DFT results

A surface Zr atom (bonded to 6 O, and to O of the adsorbate; 1.3 Å below the adsorbate-free surface's top heavy atom) beside intact adsorbed H2O2 on bare monoclinic ZrO2(-111) (coverage 0.75 per nm²) was studied in PBEsol ΔSCF on r2SCAN+rVV10 geometries (remark: its lab check passed, but had no case like this; at best metastable, as a reacted form is lower; less sure for a transition metal in a compound), where its ΔBE(Zr 3d5/2) vs. the substrate peak equals -0.02 eV.